Simulation summary

crystal  theory  remark  hole barrier height [eV]
crystalline Ti3ZrC4 on amorphous Al2O3  r2SCAN with HSE06 band edges  a learned potential made the glass; doubtful  3.799